First-principles data

When the oxidation of the Si–Ge bond in the SiGe cluster model SiHF$_2$-GeH$_3$ by HO$_2$⁻ in water (stepwise oxidation mechanism, 3 additional explicit waters, etchant concentration 1 mol/L) is calculated with PBE0-D3(BJ)/SMD//B3LYP-D4 (remark: this method missed its lab check; the change with temperature is unreliable; ωB97M-V's barriers for Ge and SiGe are far above those from measured etch rates), the log10 of the per-bond transition state theory rate in s⁻¹ at 80 °C in 1 M etchant is 7.5. We ran LC-ωPBE-D3(BJ)/SMD//B3LYP-D4 on the H$_2$O$_2$-induced oxidation in water of the Si–Ge linkage in a SiH(SiH$_3$)$_2$–GeH$_3$ cluster representing SiGe (stepwise oxidation mechanism, 3 additional explicit waters, etchant concentration 1 mol/L) (remark: this method missed its lab check; the change with temperature is unreliable; ωB97M-V's barriers for Ge and SiGe are far above those from measured etch rates) and found that its log10 of the per-bond transition state theory rate in s⁻¹ at 80 °C in 1 M etchant is -11.8. When OH⁻-mediated Si–Ge bond scission in the SiGe model cluster SiF$_3$-GeH$_3$ in water (plus 3 explicit H2O, etchant conc. 1 M, proceeding associatively) is calculated with ωB97M-V/C-PCM//B3LYP-D4 (remark: this method missed its lab check; the change with temperature is unreliable; ωB97M-V's barriers for Ge and SiGe are far above those from measured etch rates), the log10 of the per-bond transition state theory rate in s⁻¹ at 80 °C in 1 M etchant is 4.7. We ran PBE0-D3(BJ)/SMD//B3LYP-D4 on the aqueous cleavage of the Si-N bond of Si(NH2)(OH)2-N(SiH3)2 (a cluster model of silicon nitride) by water (helped by H3PO4) (3 further explicit waters, etchant at 1 mol/L, associative path) (remark: this method missed its lab check; the change with temperature is unreliable; ωB97M-V's Si-N barriers are far below those from measured etch rates) and found that its log10 of the per-bond transition state theory rate in s⁻¹ at 80 °C in 1 M etchant is 7.8 and its log10 of the per-bond transition state theory rate in s⁻¹ at 160 °C in 1 M etchant is 7.3. When Si-Si bond cleavage in SiH(OH)$_2$-SiH$_3$ (a cluster model of silicon) by OH⁻ in aqueous solution (plus 3 explicit H2O, etchant conc. 1 M, proceeding associatively) is calculated with DLPNO-CCSD(T)/CBS//B3LYP-D4 plus ωB97M-V/SMD solvation (remark: this method missed its lab check; the change with temperature is unreliable), the log10 of the per-bond transition state theory rate in s⁻¹ at 80 °C in 1 M etchant is 6.2. We ran PBE0-D3(BJ)/SMD//B3LYP-D4 on the aqueous cleavage of the Si-O bond of SiF3-OSiH3 (a cluster model of SiO2) by HF with HCl (3 further explicit waters, etchant at 1 mol/L, its parts already together, associative path) (remark: this method missed its lab check; the change with temperature is unreliable) and found that its log10 of the reaction rate per bond in 1/s from the Eyring equation at 80 °C with the preassociated etchant complex at 1 M is 4.2. We ran r2SCAN-D4/SMD//B3LYP-D4 on the aqueous cleavage of the Hf-O bond of Hf(OH)3-OZr(OH)3 (a cluster model of doped or mixed HfO2) by water (hydrolysis pathway, in pure water, 3 extra water molecules treated explicitly) (remark: this method missed its lab check; the change with temperature is unreliable; the metal has fewer neighbors than in many solids, so may react far more easily than its film; the metal may hold too few waters; ωB97M-V's barriers on metals are below measured ones; forms with a further bridge, which can be much lower, were left out) and found that its log10 of the per-bond transition state theory rate in s⁻¹ at 80 °C in pure H2O is 5.3 and its log10 of the per-bond transition state theory rate in s⁻¹ at 160 °C in pure H2O is 6.6. We ran LC-ωPBE-D3(BJ)/SMD//B3LYP-D4 on F⁻ attack on Si(OH)$_2$F-OH with Si–O bond breaking in aqueous medium (plus 3 explicit H2O, etchant conc. 1 M, proceeding associatively) (remark: this method missed its lab check; the change with temperature is unreliable) and found that its log10 of the per-bond transition state theory rate in s⁻¹ at 80 °C in 1 M etchant is -1.4. When the attack of HF$_2$⁻, accompanied by NH$_4$⁺, that cleaves the Si–O bond of Si(OSiH$_3$)$_3$-OH (a molecular model of SiO$_2$) in water (associative route in 1 M pre-associated etchant with 3 extra explicit solvent waters) is calculated with ωB97M-V/C-PCM//B3LYP-D4 (remark: this method missed its lab check; the change with temperature is unreliable), the log10 of the reaction rate per bond in 1/s from the Eyring equation at 80 °C with the preassociated etchant complex at 1 M is 2.4. When the Si–Si cleavage step involving two HF molecules in aqueous silicon etching (cluster model SiH$_2$(SiH$_3$)-SiH$_3$) (reactants plus 3 explicit H2O, preformed etchant complex conc. 1 M, direct non-adduct route) is calculated with LC-ωPBE-D3(BJ)/SMD//B3LYP-D4 (remark: this method missed its lab check; the change with temperature is unreliable), the log10 of the reaction rate per bond in 1/s from the Eyring equation at 80 °C with the preassociated etchant complex at 1 M is -8.5. We ran DLPNO-CCSD(T)/CBS//B3LYP-D4 plus ωB97M-V/SMD solvation on aqueous-phase Si–N bond breaking by H$_3$PO$_4$ in silicon nitride modeled by the SiF$_3$-NHSiH$_3$ cluster (plus 3 explicit H2O, etchant conc. 1 M, proceeding associatively) (remark: this method missed its lab check; the change with temperature is unreliable; ωB97M-V's Si-N barriers are far below those from measured etch rates) and found that its log10 of the per-bond transition state theory rate in s⁻¹ at 80 °C in 1 M etchant is 5.4 and its log10 of the per-bond transition state theory rate in s⁻¹ at 160 °C in 1 M etchant is 4.9. We ran PBE0-D3(BJ)/SMD//B3LYP-D4 on the aqueous cleavage of the Zn-O bond of Zn(OH)(H2O)2-OZn(OH)(H2O)2 (a cluster model of an oxide of In, Ga, Zn or Sn, such as IGZO or ITO) by H2PO4⁻ (3 further explicit waters, etchant at 1 mol/L, a path on which the metal first binds the new group) (remark: this method missed its lab check; the change with temperature is unreliable; the metal has fewer neighbors than in many solids, so may react far more easily than its film; the metal may hold too few waters; ωB97M-V's barriers on metals are below measured ones; forms with a further bridge, which can be much lower, were left out) and found that its log10 of the per-bond transition state theory rate in s⁻¹ at 80 °C in 1 M etchant is 8.9 and its log10 of the per-bond transition state theory rate in s⁻¹ at 160 °C in 1 M etchant is 9.8. When the aqueous reaction Si(OH)$_3$-NH$_2$ + H$_3$PO$_4$ + H$_3$O⁺ (Si–N cleavage, silicon nitride cluster model) (associative route in 1 M pre-associated etchant with 3 extra explicit solvent waters) is calculated with PBE0-D3(BJ)/SMD//B3LYP-D4 (remark: this method missed its lab check; the change with temperature is unreliable; ωB97M-V's Si-N barriers are far below those from measured etch rates), the log10 of the reaction rate per bond in 1/s from the Eyring equation at 80 °C with the preassociated etchant complex at 1 M is 9.4 and the log10 of the reaction rate per bond in 1/s from the Eyring equation at 160 °C with the preassociated etchant complex at 1 M is 10.3. We ran r2SCAN-D4/SMD//B3LYP-D4 on hydrolytic cleavage of the gallium–nitrogen bond of the GaN model compound Ga(OH)$_2$(H$_2$O)-NH$_2$ by H$_3$O⁺ in aqueous acid (3 additional explicit water molecules, 1 M etchant, hydrolysis) (remark: this method missed its lab check; the change with temperature is unreliable; the metal has fewer neighbors than in many solids, so may react far more easily than its film; the metal may hold too few waters; ωB97M-V's barriers on metals are below measured ones) and found that its log10 of the per-bond transition state theory rate in s⁻¹ at 80 °C in 1 M etchant is 6.1 and its log10 of the per-bond transition state theory rate in s⁻¹ at 160 °C in 1 M etchant is 5.5. When the aqueous Ge(GeH$_3$)(OH)$_2$–H + H2O reaction (Ge–H cleavage, germanium cluster model) (microsolvated by 3 additional waters, in pure water, associative channel) is calculated with PBE0-D3(BJ)/SMD//B3LYP-D4 (remark: this method missed its lab check; the change with temperature is unreliable; ωB97M-V's barriers for Ge and SiGe are far above those from measured etch rates), the log10 of the per-bond transition state theory rate in s⁻¹ at 80 °C in pure H2O is -8.4 and the log10 of the per-bond transition state theory rate in s⁻¹ at 160 °C in pure H2O is -6.1. We ran PBE0-D3(BJ)/SMD//B3LYP-D4 on HF$_2$⁻-mediated Si–O bond scission in the SiO$_2$ model cluster Si(OH)$_3$-OSi(OH)$_3$ in water (plus 3 explicit H2O, etchant conc. 1 M, proceeding associatively) (remark: this method missed its lab check; the change with temperature is unreliable) and found that its log10 of the per-bond transition state theory rate in s⁻¹ at 80 °C in 1 M etchant is 5.1. When the aqueous cleavage of the Si-O bond of Si(NHSiH3)(OSiH3)(OH)-OSiH3 (a cluster model of silicon oxynitride) by HF (3 further explicit waters, etchant at 1 mol/L, associative path) is calculated with ωB97M-V/C-PCM//B3LYP-D4 (remark: this method missed its lab check; the change with temperature is unreliable), the log10 of the per-bond transition state theory rate in s⁻¹ at 80 °C in 1 M etchant is 1.6. We ran PBE0-D3(BJ)/SMD//B3LYP-D4 on the aqueous oxidation of the Si-H bond of Si(OSiH3)2(SiH3)-H (a cluster model of silicon's native oxide) by peracetic acid (stepwise oxidation mechanism, 3 additional explicit waters, etchant concentration 1 mol/L) (remark: this method missed its lab check; the change with temperature is unreliable) and found that its log10 of the per-bond transition state theory rate in s⁻¹ at 80 °C in 1 M etchant is -1.7. When the aqueous cleavage of the Si-N bond of Si(NH2)2(OH)-NHSiH3 (a cluster model of silicon nitride) by H2SO4 (3 further explicit waters, etchant at 1 mol/L, its parts already together, associative path) is calculated with PBE0-D3(BJ)/SMD//B3LYP-D4 (remark: this method missed its lab check; the change with temperature is unreliable; probably overstates the barrier, as another protonated group would leave first; ωB97M-V's Si-N barriers are far below those from measured etch rates), the log10 of the reaction rate per bond in 1/s from the Eyring equation at 80 °C with the preassociated etchant complex at 1 M is 6.7 and the log10 of the reaction rate per bond in 1/s from the Eyring equation at 160 °C with the preassociated etchant complex at 1 M is 7.7. We ran r2SCAN-D4/SMD//B3LYP-D4 on the aqueous cleavage of the Si-O bond of Si(OH)2-O in the ring Si(OH)2O(SiH2O)3 (a cluster model of SiO2) by HF (plus 3 explicit H2O, etchant conc. 1 M, proceeding associatively) (remark: this method missed its lab check; the change with temperature is unreliable) and found that its log10 of the per-bond transition state theory rate in s⁻¹ at 80 °C in 1 M etchant is 3.9. When aqueous-phase B–O bond scission by H2O, assisted by H$_3$PO$_4$, in the B(OH)F–OSi(OH)$_3$ cluster model of borosilicate glass (plus 3 explicit H2O, etchant conc. 1 M, proceeding associatively) is calculated with r2SCAN-D4/SMD//B3LYP-D4 (remark: this method missed its lab check; the change with temperature is unreliable), the log10 of the per-bond transition state theory rate in s⁻¹ at 80 °C in 1 M etchant is 5.0 and the log10 of the per-bond transition state theory rate in s⁻¹ at 160 °C in 1 M etchant is 4.7. We ran LC-ωPBE-D3(BJ)/SMD//B3LYP-D4 on the aqueous cleavage of the Si-N bond of Si(NHSiH3)2(OH)-NHSiH3 (a cluster model of silicon nitride) by water (helped by NH4⁺) (plus 3 explicit H2O, etchant conc. 1 M, proceeding associatively) (remark: this method missed its lab check; the change with temperature is unreliable; ωB97M-V's Si-N barriers are far below those from measured etch rates) and found that its log10 of the per-bond transition state theory rate in s⁻¹ at 80 °C in 1 M etchant is -1.8. We ran r2SCAN-D4/SMD//B3LYP-D4 on the aqueous cleavage of the Sc-O bond of Sc(OH)F(H2O)-OSc(OH)2(H2O) (a cluster model of Sc2O3) by HF with H3O⁺ (3 further explicit waters, etchant at 1 mol/L, its parts already together, a path on which the metal first binds the new group) (remark: this method missed its lab check; the change with temperature is unreliable; the metal has fewer neighbors than in many solids, so may react far more easily than its film; the metal may hold too few waters; ωB97M-V's barriers on metals are below measured ones; forms with a further bridge, which can be much lower, were left out) and found that its log10 of the reaction rate per bond in 1/s from the Eyring equation at 80 °C with the preassociated etchant complex at 1 M is 6.1. We ran ωB97M-V/C-PCM//B3LYP-D4 on the aqueous oxidation of the Si-Ge bond of SiH2(GeH3)-GeH3 (a cluster model of SiGe) by peracetic acid with HF (microsolvated by 3 additional waters, 1 M etchant with its components preassociated, oxidation in a single step) (remark: this method missed its lab check; the change with temperature is unreliable; ωB97M-V's barriers for Ge and SiGe are far above those from measured etch rates) and found that its log10 of the reaction rate per bond in 1/s from the Eyring equation at 80 °C with the preassociated etchant complex at 1 M is -7.7. We ran PBE0-D3(BJ)/SMD//B3LYP-D4 on the aqueous oxidation of the Si-Si bond of Si(SiH3)F2-SiH3 (a cluster model of silicon) by H2O2 with F⁻ (stepwise oxidation mechanism, with 3 additional explicit waters, etchant as a preformed complex at 1 M) (remark: this method missed its lab check; the change with temperature is unreliable) and found that its log10 of the reaction rate per bond in 1/s from the Eyring equation at 80 °C with the preassociated etchant complex at 1 M is 7.6. We ran PBE0-D3(BJ)/SMD//B3LYP-D4 on Si-H bond cleavage in SiH(GeH$_3$)F-H (SiGe cluster model) by aqueous HF (plus 3 explicit H2O, etchant conc. 1 M, proceeding associatively) (remark: this method missed its lab check; the change with temperature is unreliable) and found that its log10 of the per-bond transition state theory rate in s⁻¹ at 80 °C in 1 M etchant is 3.1. We ran r2SCAN-D4/SMD//B3LYP-D4 on the combined attack of HF and H$_3$O⁺ on B(OH)$_2$–OSi(OH)$_3$ with B–O bond rupture in water (molecular model of borosilicate glass) (associative route in 1 M pre-associated etchant with 3 extra explicit solvent waters) (remark: this method missed its lab check; the change with temperature is unreliable) and found that its log10 of the reaction rate per bond in 1/s from the Eyring equation at 80 °C with the preassociated etchant complex at 1 M is 4.9. We ran PBE0-D3(BJ)/SMD//B3LYP-D4 on the attack of OH⁻, accompanied by N(CH$_3$)$_4$⁺, that cleaves the Si–O bond of Si(OSiH$_3$)$_2$F-OSiH$_3$ (a molecular model of SiO$_2$) in water (associative route in 1 M pre-associated etchant with 3 extra explicit solvent waters) (remark: this method missed its lab check; the change with temperature is unreliable) and found that its log10 of the reaction rate per bond in 1/s from the Eyring equation at 80 °C with the preassociated etchant complex at 1 M is 4.8. When the aqueous cleavage of the Si-Si bond of SiH2(OH)-Si(GeH3)3 (a cluster model of SiGe) by OH⁻ (3 further explicit waters, etchant at 1 mol/L, associative path) is calculated with LC-ωPBE-D3(BJ)/SMD//B3LYP-D4 (remark: this method missed its lab check; the change with temperature is unreliable), the log10 of the per-bond transition state theory rate in s⁻¹ at 80 °C in 1 M etchant is 4.1. When the breaking of the Si-C bond in a cluster model of SiC or SiCO, Si(OH)F$_2$-CH$_2$SiH$_3$, by H2O in the aqueous phase (microsolvated by 3 additional waters, in pure water, associative channel) is calculated with r2SCAN-D4/SMD//B3LYP-D4 (remark: this method missed its lab check; the change with temperature is unreliable), the log10 of the per-bond transition state theory rate in s⁻¹ at 80 °C in pure H2O is -9.8 and the log10 of the per-bond transition state theory rate in s⁻¹ at 160 °C in pure H2O is -7.2. When the cleavage of the Si-N bond in Si(NH$_2$)$_3$-N(SiH$_3$)$_2$ (Si3N4 cluster model) by aqueous HF in the presence of HCl (associative route in 1 M pre-associated etchant with 3 extra explicit solvent waters) is calculated with LC-ωPBE-D3(BJ)/SMD//B3LYP-D4 (remark: this method missed its lab check; the change with temperature is unreliable; probably overstates the barrier, as another protonated group would leave first; ωB97M-V's Si-N barriers are far below those from measured etch rates), the log10 of the reaction rate per bond in 1/s from the Eyring equation at 80 °C with the preassociated etchant complex at 1 M is 1.1. We ran LC-ωPBE-D3(BJ)/SMD//B3LYP-D4 on the Si-N cleavage reaction in silicon nitride wet etching by aqueous HF$_2$⁻ (model cluster Si(NHSiH$_3$)$_2$(OH)-NHSiH$_3$) (plus 3 explicit H2O, etchant conc. 1 M, proceeding associatively) (remark: this method missed its lab check; the change with temperature is unreliable; ωB97M-V's Si-N barriers are far below those from measured etch rates) and found that its log10 of the per-bond transition state theory rate in s⁻¹ at 80 °C in 1 M etchant is 2.1.